Computed values

Ni6GaAl5 (Cmmm), neutral Ga-on-Ni antisite (next to 6 Al and 2 Ga), 36-atom cell by LDA → near-Fermi-level density of states (DOS, window half-width ≈ 0.4 eV) 0.384 states/eV per atom
V2Pt9Au (P4/mmm), neutral Pt vacancy (site 1 of 4), 24-atom cell by PBEsol (remark: doubtful) → total spin magnetic moment of the cell 0.752 Bohr magnetons
SnGe7Se3Te5 (Pm), P substituting for Te (site 2 of 5), 1 in 10 by r²SCAN → substitution energy 0.58 eV
cubic ZrFeCo4 (F-43m, #216), point defect Pt(Fe), sublattice concentration 1/4 by HSE06 (remark: doubtful: it includes the strain energy of another functional's geometry) → substitution energy -1.92 eV
rhombohedral CdFeC2O6 (R-3, #148), point defect B(C), sublattice concentration 1/8 by PBEsol+SOC → total spin magnetic moment of the cell 16.99 Bohr magnetons, maximum spin magnetic moment on a single atom 3.721 Bohr magnetons, max. abs. orbital moment on a single atom 0.206 Bohr magnetons
orthorhombic RbNa5As2 (Immm, #71), (010) surface plane, 13.4 Å thick by r²SCAN+D3(BJ) → electron affinity 2.25 eV
SrAg3Ga9 (P-1), neutral Ga vacancy (10-fold site), 26-atom cell by PBEsol → average outward relaxation of the first-neighbor shell around the defect -0.164 angstrom, largest displacement of a host atom 0.244 angstrom
tetragonal TaNbW4Mo2 (P-4m2, #115), point defect Zr(W) (site 1 of 3), 25% Zr substitution by rev-vdW-DF2 → near-Fermi-level density of states (DOS, window half-width ≈ 0.4 eV) 0.734 states/eV per atom
tetragonal VAu8 (I4/mmm, #139), (001) surface plane, 4.0 Å thick by PBEsol (remark: not the ground state) → work function φ 5.26 eV
CoNi4 (I4/m), (001) surface, 6.9 Å film by r²SCAN → near-Fermi-level density of states (DOS, window half-width ≈ 0.2 eV) 1.120 states/eV per atom, spin polarisation in the vicinity of the Fermi level -74.79 %, maximum spin magnetic moment on a single atom 2.129 Bohr magnetons
monoclinic Cu12As4PS15 (Cm, #8) by r²SCAN → near-Fermi-level density of states (DOS, window half-width ≈ 0.4 eV) 0.254 states/eV per atom
Ti5NbMo4Co2 (I4/mmm) by PBEsol → bulk modulus B 192 GPa
monoclinic Pb3Se2Te (C2/m, #12) by HSE06 → mean atomic volume 31.1 A^3/atom
tetragonal Zr3Ag5 (P4/mmm, #123), (110) surface plane, 9.4 Å thick by HSE06 → near-Fermi-level density of states (DOS, window half-width ≈ 0.2 eV) 0.449 states/eV per atom
tetragonal BeMg3S4 (I-42m, #121) by PBEsol → mean atomic volume 20.2 A^3/atom
trigonal NiAgCu2Al6 (P3m1, #156), (11-20) surface plane, 4.1 Å thick by HSE06 → work function φ 4.51 eV